According to GW (G0W0 from r2SCAN), SnZrI6 (R-3) has a calculated band gap of 2.10 eV.
At the PBEsol level, As₃GaP₂Sb₄ (I4̄m2, no. 119) shows a calculated band gap of 0.00 eV.
According to HSE06, Mg3Nd (Fm-3m) has a calculated band gap of 0.00 eV.
At the HSE06 level, NTi₃ (Cmmm, no. 65) (lattice fixed to that of Ti₃O) shows a calculated band gap of 0.00 eV.